DFT results

amorphous InGaZnO4 with 6.9 OH per nm², O atom (in MoO2; bonded to Mo; accepting an H bond from O; one of 2 alike) of the adsorbed product of the step O-H* + O-MoO2Cl* → (O)2MoO2* + HCl (earlier: MoO2Cl2 binds at O-H and loses Cl as HCl), coverage 0.86 per nm² | HSE06 ΔSCF on r2SCAN+rVV10 geometries (remark: not checked against measurements; one small patch, and a learned potential made the glass; the surface is metastable, as it has a lower form; the product may have lower forms) | core-level O 1s binding-energy shift (relative to O bonded to Mo in gaseous MoO2Cl2) -3.06 eV